When ZrTi<sub>2</sub>ZnIn<sub>2</sub> (I4/mmm, tetragonal) is calculated with LDA (remark: doubtful: it includes the strain energy of another functional's geometry), the energy of mixing ΔE<sub>mix</sub> (reference states: Zr<sub>3</sub>ZnIn<sub>2</sub> and Ti<sub>3</sub>ZnIn<sub>2</sub>, both in space group P4/mmm) is 9.882 meV per atom.